Calculated properties

[r2SCAN and r2SCAN+rVV10] ZnBeTe2 in Pmn21: static permittivity = 9